Computed values

* the reaction IrF6* → IrF5* + F* on Ir(111) precovered with 5.8 F per nm², 1.03 nm² cell: rev-vdW-DF2 Ir-F distance in the transition state (breaking bond) 2.61 Å, magnitude of the transition state's imaginary frequency (rigid slab) 103 cm-1, net Bader charge on the adsorbate in the transition state -1.19 e, zero-point correction to the forward barrier -0.02 eV
* ALD surface step IrF* + H* → Ir* + HF* on the Al/Ir-terminated IrAl(110) slab: rev-vdW-DF2 (remark: the saddle is only one stage's, and another may be higher; DFT didn't follow the whole path) Ir-F distance in the transition state (breaking bond) 2.17 Å, F-H distance in the transition state (forming bond) 1.27 Å, magnitude of the transition state's imaginary frequency (rigid slab) 1046 cm-1, net Bader charge on the adsorbate in the transition state -1.14 e, zero-point correction to the forward barrier -0.07 eV